* Sr2Ag4ZnSn3 (P-4m2): optB88-vdW mean density of states in a window of roughly ±0.4 eV centred on EF 0.451 states/eV per atom